Calculated properties

We ran GGA-PBE on cubic perovskite lead titanate (at 12 GPa) and found that its lattice constant a is 3.889 Å, its density is 8.555 g/cm³, its mean distance to the nearest neighbour is 2.106 Å, its shortest distance from Ti to its first shell of neighbours is 1.945 Å, its longest distance from Ti to its first shell of neighbours is 1.945 Å and its change in volume is -5.902 %. Measurements on PbTiO3 (cubic perovskite, Pm-3m) at ambient pressure find a = 3.96 Å. Measurements on PbTiO3 (tetragonal, P4mm) at ambient pressure find a density of 7.95 g/cm³ (single crystal, 293 K).
When magnesium metasilicate (MgSiO3) [#8] (at 2.5 GPa) is calculated with r²SCAN, the lattice constant a is 12.01 Å, the lattice constant b is 2.796 Å, the lattice constant c is 5.946 Å, the density is 3.462 g/cm³, the mean distance to the nearest neighbour is 1.733 Å and the shortest distance from Mg to another atom is 1.814 Å. In experiments on MgSiO3 (enstatite, Pbca) at ambient pressure, the density is 3.194 g/cm³ (at STP).
We ran GGA-PBEsol on alumina (Al2O3) [#36] and found that its lattice constant a is 9.719 Å, its lattice constant b is 5.530 Å, its lattice constant c is 4.942 Å, its density is 2.549 g/cm³, its mean distance to the nearest neighbour is 1.730 Å and its shortest distance from Al to another atom is 1.688 Å. In experiments on Al2O3 (alumina), the density is 3.9 g/cm³.
We ran PBE+D3(BJ) on VZrS4 [#187] and found that its lattice constant a is 3.357 Å, its lattice constant c is 11.70 Å, its density is 3.932 g/cm³, its mean distance to the nearest neighbour is 2.466 Å, its shortest distance from Zr to its first shell of neighbours is 2.528 Å and its longest distance from Zr to its first shell of neighbours is 2.528 Å.